BiRuO3 [No. 161] was studied in r2SCAN meta-GGA (remark: doubtful: it includes the strain energy of another functional's geometry), where its E_f equals -1.09 eV/atom.
luzonite-type In0.25Ga0.75As was studied in r2SCAN meta-GGA, where its a equals 5.779 Å.
a (100)-oriented ZrCuSn2 surface [No. 129] (6.2 Å film) was studied in DFT (PBEsol), where its computed E_gap equals 0.00 eV.
Within SevenNet-0 (machine-learned potential), a (11-20)-oriented ZnGePAs surface [No. 160] (8.0 Å film) is found to have a γ_surf of 0.39 J/m2.
a (100)-oriented TiSnO4 surface [No. 65] (10.0 Å film) was studied in SCAN, where its IP equals 7.85 eV.
a (001)-oriented orthorhombic nickel monosilicide surface [No. 62] (5.5 Å film) was studied in DFT-LDA, where its mean density of states in a window of roughly ±0.2 eV centred on EF equals 0.564 states/eV per atom.
Within PBE+D3(BJ), a sheet of NbWS2Se2 [No. 6] (1 layer) is found to have a mean density of states in a window of roughly ±0.2 eV centred on EF of 0.433 states/eV per atom.
Within HSE06@PBE, a (010)-oriented monoclinic hafnia surface [No. 14] (5.2 Å film) is found to have an IP of 5.08 eV.